Simulation summary

Formula & Symmetry & System & Theory & Remark & Result \\
\hline
gas-phase reaction MoO2Br2 + Si(NH2)4 → MoO(OSi(NH2)3)(NH2)Br2 & - & second reactant: a molecular model of an amino group; surface modeled: silicon nitride & r2SCAN-D4//ωB97X-D3(BJ) (ωB97X-V for some structures) & not checked against measurements; another of the model's groups binds in the highest saddle, which may lie too low & enthalpy of the singlet transition state relative to the separated reactants at 298 K -15.4 kJ mol⁻¹ \\
Al on Ta's site in amorphous Ni50Ta50 & - & mean over sites & RPBE on r2SCAN geometries & the same calculation in r2SCAN missed its lab check; a learned potential made the glass; only 2 sites gave a value; sites were chosen for an easy hop of the host's atom & ΔQ relative to Ta self-diffusion (ΔE$_m$ − E$_b$, vacancy mechanism, E$_b$ > 0 for attraction) 0.06 eV \\
the reaction MoF6* + H* → MoF5* + HF* on Mo(321) & - & - & harmonic transition-state theory on rev-vdW-DF2 & this method missed its lab check on barriers; only an estimate, as no saddle converged; a reactant or product has no intact minimum & log10 of the reverse rate constant in s⁻¹ at 300 °C, per site at unit coverages 3.1 \\
TiN & #225 & (223) slab, miscut from nitrogen-terminated (111), not reconstructed, second most favorable edge in PBEsol at the middle of the chemical potential range, most undercoordinated atom Ti with 3 neighbors, 1.3 N atoms per period short of the bulk-plus-terrace count & LDA on rescaled PBEsol geometries & not checked against measurements & surface formation energy (chemical potentials midway between the pure elements' limits) 3.71 J/m² \\
Mn substitutional at the W site of freestanding single-layer 2H-WS$_2$ & - & - & rev-vdW-DF2 & its spin or shape changed in this method; not checked against measurements & formation energy when neutral (from α-Mn and bcc W) 1.81 eV \\
a-InGaZnO$_4$ at a low density of 5.53 g/cm³ & - & O atom (bonded to 1 In and 3 Zn; 2.84 Å from the defect) at an O vacancy (charge 0; the missing O was bonded to 1 In, 1 Ga and 1 Zn; nearest metals Zn at 2.2 Å, In at 2.2 Å, Ga at 2.6 Å, Zn at 3.2 Å and Zn at 3.3 Å) & LAK on r2SCAN geometries & such values missed their lab check; a learned potential made the glass; it may ionize in a larger cell & ¹⁷O NMR quadrupolar coupling parameter C_Q 2.81 MHz \\
α-cristobalite SiO2(101) with 4.9 single silanols per nm² & - & etch step (*O)2(*S)SiF + HF(g) → (*O)2SiF2 + *SH (HF breaking the Si-S back bond; S in place of one of the site's O neighbours), 1.63 nm² cell & transition-state theory on r2SCAN+rVV10 & this method missed its lab check on barriers; a higher saddle may lie on the way & log₁₀ of the barrier-crossing rate (s⁻¹ per free site) from the gas phase at 250 °C and 1 Torr -5.5; log₁₀ of the barrier-crossing rate (s⁻¹ per free site) from the gas phase at 600 °C and 1 Torr -2.2; log10 of the elementary-step rate constant in s⁻¹ from the adsorbed state at T = 25 °C -12.8; log10 of the elementary-step rate constant in s⁻¹ from the adsorbed state at T = 250 °C -1.9; log10 of the elementary-step rate constant in s⁻¹ from the adsorbed state at T = 600 °C 3.9 \\
Al$_7$ScN$_8$ & #8 & Ta interstitial defect, ordered phase of the alloy & r²SCAN & - & nearest-neighbour Ta–N distance, charge state +5 1.90 Å; nearest-neighbour Ta–N distance, charge state +4 1.98 Å; nearest-neighbour Ta–N distance, charge state +3 2.08 Å; nearest-neighbour Ta–N distance, charge state 0 2.26 Å; nearest-neighbour Ta–N distance, charge state -2 2.12 Å \\
gas-phase reaction Si(CH3)3(OCH3) + SiH3OH → Si(CH3)3(OSiH3) + CH3OH & - & second reactant: a molecular model of a lone silanol, in its smallest model; surface modeled: silica & transition-state theory with Eckart tunneling on PW6B95-D3(BJ)//ωB97X-D3(BJ) & not checked against measurements & base-10 logarithm of the limiting high-pressure rate constant k$_∞$ in cm³ molecule⁻¹ s⁻¹ at 100 °C -30.2; base-10 logarithm of the limiting high-pressure rate constant k$_∞$ in cm³ molecule⁻¹ s⁻¹ at 200 °C -27.1; base-10 logarithm of the limiting high-pressure rate constant k$_∞$ in cm³ molecule⁻¹ s⁻¹ at 300 °C -25.1; base-10 logarithm of the limiting high-pressure rate constant k$_∞$ in cm³ molecule⁻¹ s⁻¹ at 400 °C -23.6 \\
an O vacancy with added N near the interface of amorphous SiO2 on amorphous InGaZnO4 (model 2) & - & 1.8 Å into the amorphous SiO2 from interface 2 & r²SCAN & one site in one model; not checked against measurements & binding energy with respect to atomic N (positive = exothermic binding), q = +2 → +2 1.36 eV; binding energy with respect to atomic N (positive = exothermic binding), q = +1 → +1 3.52 eV; binding energy with respect to atomic N (positive = exothermic binding), q = 0 → 0 4.39 eV; N binding energy with E$_F$ at the valence band edge of a-InGaZnO$_4$ (free-atom reference, positive = bound) 1.36 eV; binding energy of N relative to a free N atom (positive if bound), Fermi level at midgap of amorphous InGaZnO$_4$ 1.97 eV; N binding energy with E$_F$ at the conduction band edge of a-InGaZnO$_4$ (free-atom reference, positive = bound) 3.63 eV \\
the gas-phase dissociative ionization e⁻ + InF(OH)2 → In(OH)2⁺ + F + 2 e⁻ & - & - & ωB97M-V//ωB97X-D3(BJ) & not checked against measurements & thermodynamic energy threshold E$_{thr}$ at 0 K 12.29 eV \\
H-terminated Si(110) & - & reaction BCl3(g) + H* → BCl2* + HCl(g) (exchange with a surface group; the two bonds swap partners) at a surface Si atom, in-plane supercell area 1.25 nm² & HSE06-D3(BJ)//r2SCAN+rVV10 & not checked against measurements & forward reaction barrier from the adsorbed state 1.91 eV; TS energy vs. separated reactants 1.55 eV; ΔE‡_rev (adsorbed products) 1.04 eV; overall energy barrier including desorption (largest rise from any state to a later one) 1.91 eV \\
bare Co(0001) & - & ordered monolayer of the phosphonic acid C11H23O3P (R-PO(OH)2 → RPO3H* + ½ H2, R = undec-10-enyl), 4.76 molecules per nm², 1 per cell & BEEF-vdW on rev-vdW-DF2 geometries & not checked against measurements; uncertain by about 0.2 μB & ΔM$_{spin}$ of the FM slab upon adsorption 0.0 μB per molecule \\
gas-phase reaction Zr(SiH3)(NMe2)3 → Zr(SiH3)(NMe2)2 + NMe2 & - & - & PBE0-D3(BJ) & - & Zr-N internuclear distance to the outgoing ligand in the undissociated reactant 2.023 Å; overall Wiberg-Mayer bond order between the leaving ligand and the rest of the complex 1.04; reciprocal of the compliance constant of the bond that breaks 302 N/m; net Bader charge on the leaving group in the reactant -0.55 e; electronic bond dissociation energy without fragment relaxation 414 kJ mol⁻¹ \\
gaseous isobutane & - & C atom (bonded to 3 H and C; one of 3 alike), free molecule & RPBE ΔSCF on r2SCAN+rVV10 geometries & - & binding energy E$_b$ of the carbon 1s level with respect to the vacuum level on a scale anchored to one measured peak 290.36 eV; XPS chemical shift of C 1s vs. C bonded to 4 H in CH$_4$(g) -0.48 eV \\
an isolated pair of neutral Ne and Ga atoms & - & lowest electronic state found, spin-unrestricted & scalar-relativistic CCSD(T) & unlike r2SCAN's & twice the total spin projection (2S_z) at 0.25 Å 1 \\
amorphous In-Ga oxide (In:Ga = 1:1) & - & O atom (bonded to 3 Ga; 1.45 Å from the defect) at an O vacancy (charge +2; the missing O was bonded to 1 In and 2 Ga; nearest metals Ga at 1.7 Å, Ga at 1.8 Å, In at 2.1 Å, Ga at 3.0 Å and Ga at 3.2 Å) & r²SCAN & such values missed their lab check; a learned potential made the glass & ¹⁷O NMR quadrupolar coupling parameter C_Q 4.55 MHz; EFG tensor asymmetry 0.54 \\
the gas-phase dissociation S(O)H2 → H2S + O & - & - & CCSD(T)//ωB97X-D3(BJ) & not checked against measurements & BDE at 0 K 2.67 eV \\
gaseous Pt(PMe3) & - & name: (trimethylphosphine)platinum & r2SCAN-D4//ωB97X-D3(BJ) & not checked against measurements & vertical ionization energy 7.21 eV; IE_ad 7.02 eV \\
NiCl$_2$(10-14) & - & top Ni atom (originally bonded to 5 Cl) carrying 2 C2H5 (the surface has 2 Cl fewer), 1.44 nm² slab cell & r2SCAN+rVV10 & includes a rearrangement of the surface & Bader charge q of the nickel atom 0.64 e; summed ligand Bader charge -0.35 e; outward displacement Δz of the nickel atom 0.25 Å; shortest Ni–surface bond length 2.30 Å; number of surface bonds retained by the Ni atom 2 \\
the gas-phase dissociation PdF4 → PdF3 + F & - & - & CCSD(T)//ωB97X-D3(BJ) & not checked against measurements & BDE at 0 K 1.46 eV \\
SiH_ads → H_ads + Si_ads on the (111) surface of rhodium & - & - & harmonic transition-state theory on r2SCAN+rVV10//rev-vdW-DF2 & the same calculation in rev-vdW-DF2 missed its lab check on barriers; the saddle is mainly another motion than the bond's breaking; the slab's lower magnetic state isn't used & log10 k$_{fwd}$ (s⁻¹) at 200 °C 7.1; log10 k$_{fwd}$ (s⁻¹) at 300 °C 8.2; log10 k$_{fwd}$ (s⁻¹) at 400 °C 8.9; log10 of the reverse rate constant in s⁻¹ at 300 °C, per site at unit coverages 6.5 \\
amorphous phase of In-Ga-Zn-O with 2:1:2 cation stoichiometry & - & O atom (neighbours Ga at 1.78 Å (which has 4 O), Ga at 1.91 Å (5 O), In at 2.15 Å (6 O)), pristine, quenched model 4 & r²SCAN & not checked against measurements; a learned potential made the glass & initial-state O 1s core-level shift (CLS) from the mean O binding energy in the defect-free film -0.49 eV \\
orthorhombic Ta$_3$N$_5$ & - & Br substituting for N, 8f position, 3-fold Ta coordination at mean distance 2.01 Å, μ$_i$ set to the elemental phases & r2SCAN with HSE06 band edges & not converged with the cell's size; not checked against measurements & formation energy ΔE$_f$ with the Fermi level at the center of the bandgap 1.17 eV; q minimizing the formation energy E$_f$(q) at E$_F$ = E$_g$/2 above the VBM 2 e \\
gaseous Si(CH3)3(OH) & - & 10 Pa in 100 Pa of N2 & unimolecular rate theory on ωB97M-V//PBE0-D3(BJ) & this method missed its lab check on main-group rates; faster routes may be missing & log10 of the total unimolecular decomposition rate constant in s⁻¹ at 100 °C, one-step channels -23.8; log10 of the total unimolecular decomposition rate constant in s⁻¹ at 200 °C, one-step channels -16.0; log10 of the total unimolecular decomposition rate constant in s⁻¹ at 300 °C, one-step channels -11.0; log10 of the total unimolecular decomposition rate constant in s⁻¹ at 400 °C, one-step channels -7.4; temperature giving a total first-order rate constant of 0.01 s⁻¹ for one-step unimolecular decomposition 645 °C \\
isolated neutral Ne–Sc diatomic system & - & zero of energy at infinitely separated atoms, lowest electronic state obtained & scalar-relativistic ωB97M-V & not checked against measurements & interaction energy at a separation of 2.6 Å 0.209 eV; interaction energy at a separation of 2.8 Å 0.136 eV; interaction energy at a separation of 3 Å 0.083 eV; interaction energy at a separation of 3.25 Å 0.039 eV \\
Si$_{0.75}$Ge$_{0.25}$(001)/SiO$_2$ heterostructure with the Si$_{0.75}$Ge$_{0.25}$ epitaxially strained to Si & - & O atom (bonded to 2 Si at 1.61 Å with an angle of 157°; 3.5 Å from the defect's centre; 2.2 Å into the amorphous SiO2 from the interface) at a Si dangling bond (backed by three Si) with As in place of the Si (charge 0; 0.6 Å into the Si0.75Ge0.25 from the interface) in a stack & HSE & one small model of the interface; the alloy is an ordered stand-in & O IAO charge (ground state) -0.92 e \\
non-crystalline In-Ga oxide of metal composition In:Ga = 1:2 & - & O atom (bonded to 1 In and 2 Ga; 3.91 Å from the defect) at an O vacancy holding two H (charge +2; as one H on metal and a hydroxyl; the missing O was bonded to 4 Ga; nearest metals Ga at 1.8 Å, Ga at 2.0 Å, Ga at 2.2 Å, Ga at 2.2 Å and Ga at 3.3 Å) & r²SCAN & not checked against measurements; a learned potential made the glass; without the cell's charged background, about 0.2 eV higher per unit of positive charge; with the core hole its sign may differ & initial-state O 1s core-level shift (CLS) from the mean O binding energy in the defect-free film 0.27 eV; initial-state O 1s core-level binding energy shift relative to the same atom in the defect-free structure 0.34 eV \\
SiO$_2$/4H-SiC stack with (0001) and (000-1) interfaces & - & Si dangling bond (backed by three O) (charge -1; 4.7 Å into the amorphous SiO2 from the interface at the Si face (0001) of 4H-SiC; nearest its centre are Si at 0.0 Å, O at 1.7 Å and O at 1.7 Å) in a stack & PBEsol on HSE06 geometries & atoms' shifts narrowly missed their lab check; one small model of the interface & change in initial-state Si 2p binding energy caused by the defect at one atom 3.9 Å from its centre -0.68 eV; mean defect-induced chemical shift of the silicon 2p binding energy (initial state, 2 atoms at 4.0 Å from the defect centre) -0.66 eV \\
gaseous CuF(OH) & - & name: fluoro(hydroxo)copper & ωB97M-V without VV10//ωB97X-D3(BJ) & - & dipole moment 2.67 D \\
Al & #225 & freestanding (100) thin film (t = 1.79 nm), 9 monolayers, 300 K, transport along [001] & r²SCAN & not checked against measurements & conductance per unit width in the ballistic limit 32.1 G₀/nm; Sharvin conductance per unit area 1.39 ×10¹⁵ S/m²; area-normalized ballistic conductance relative to bulk 0.939; σ/σ$_{bulk}$ (same constant τ) 0.904 \\
the gas-phase dissociation W(CO)4(PF3) → W(CO)4 + PF3 & - & - & r2SCAN-D4//ωB97X-D3(BJ) & not checked against measurements & BDE at 0 K 1.83 eV \\